First-principles data

According to r2SCAN+rVV10, Y2RuNiZn [Imm2] has an E_form of -0.4 eV/atom.
According to MS-PBEl, monoclinic AlGa2B2N5 [Cm] has an E_form of -0.6 eV/atom.
At the r2SCAN level, LaLuCu2O4 [P-3m1] shows an E_form of -2.5 eV/atom.
At the PET-OMat-S (machine-learned potential) level, trigonal Hg5Be3S6Se2 [P3m1] shows an E_form of -0.3 eV/atom.
At the PET-OMAD-S (machine-learned potential) level, Ti2C [Fd-3m] shows an E_form of -0.7 eV/atom.
At the r2SCAN level, monoclinic Ti2N2O [C2/m] (remark: doubtful: two programs disagree under PBEsol) shows an E_form of -2.1 eV/atom.
According to SevenNet-0 (machine-learned potential), CaIr2Al3 [P4/mmm] (remark: doubtful: it relaxed to a cell whose proportions differ from the given one's by over 8%) has an E_form of -0.7 eV/atom.
According to PET-OMat-S (machine-learned potential), trigonal Zr6CN5 [P-3m1] has an E_form of -1.7 eV/atom.
At the HSE06 level, La2Cr2O3Te2 [I4/mmm] (remark: not the ground state) shows an E_form of -2.2 eV/atom.
At the PET-OMat-S (machine-learned potential) level, orthorhombic intermetallic VGa [Cmcm] shows an E_form of -0.1 eV/atom.
At the LDA level, trigonal Ti2ZrS3Se3 [P3m1] (remark: doubtful: it includes the strain energy of another functional's geometry) shows an E_form of -1.4 eV/atom.
At the PBEsol level, trigonal TiSiC2 [P3m1] shows an E_form of -0.1 eV/atom.
At the vdW-DF-cx level, tetragonal lead mercury zinc selenide PbHg2Zn2Se5 [I-4m2] shows an E_form of -0.3 eV/atom.
According to vdW-DF3-opt1, hexagonal titanium selenide Ti2Se [P6_3/mmc] has an E_form of -0.8 eV/atom.
At the PET-OMAD-S (machine-learned potential) level, cubic intermetallic RuIr3Ga4 [Im-3m] shows an E_form of -0.4 eV/atom.
According to MACE-MPA-0 (machine-learned potential), tetragonal intermetallic MnFe2Ni [I4/mmm] has an E_form of 0.0 eV/atom.